BaSrBiSbO6 [Cm]; hybrid DFT (HSE06) (remark: doubtful: the cell and its end members may not have kept one structure); energy of mixing from Ba2BiSbO6 and Sr2BiSbO6 in the C2/m structure 7.754 meV/atom